Simulation summary

orthorhombic silver niobium oxide (Ag<sub>3</sub>NbO<sub>4</sub>) (Imm2) was studied in PBEsol, where its density equals 5.944 g/cm³, its mean distance to the nearest neighbour equals 1.960 Å, its lattice constant a equals 7.406 Å, its lattice constant b equals 7.467 Å, its lattice constant c equals 4.856 Å and its mean distance from the Ag site to its first shell of neighbours equals 2.441 Å.
Within r2SCAN, VIrGa (I4mm) is found to have a density of 12.59 g/cm³, a mean distance to the nearest neighbour of 2.619 Å, a lattice constant a of 2.827 Å, a lattice constant c of 10.33 Å and a mean distance from the Ir site to its 14 nearest neighbours of 2.803 Å.
orthorhombic PbGe<sub>2</sub>Si<sub>2</sub> (Imm2) was studied in r2SCAN, where its density equals 5.485 g/cm³, its mean distance to the nearest neighbour equals 2.482 Å, its lattice constant a equals 4.099 Å, its lattice constant b equals 4.102 Å, its lattice constant c equals 29.43 Å and its mean distance from the Pb site to its 4 nearest neighbours equals 2.647 Å.
Within r2SCAN, hexagonal cesium yttrium sulfide (CsYS<sub>2</sub>) (P6<sub>3</sub>/mmc) is found to have a density of 4.078 g/cm³, a mean distance to the nearest neighbour of 2.953 Å, a lattice constant a of 4.087 Å, a lattice constant c of 16.10 Å and a mean distance from the Cs site to its 6 nearest neighbours of 3.482 Å.